added carbon atom in amorphous Ru₈₀P₂₀, in one cell, at the highest saddle of the easiest endless path, with nearby atoms Ru 1.90, Ru 1.91, Ru 1.95, Ru 2.37 Å away; r2SCAN (remark: a learned potential made the glass); imaginary vibrational frequency of C in the fixed host, lowest of three modes 220 1/cm; C vibrational frequency (host atoms fixed, middle of three modes) 534 1/cm; frequency of the highest of three localized C vibrations with the host held fixed 864 1/cm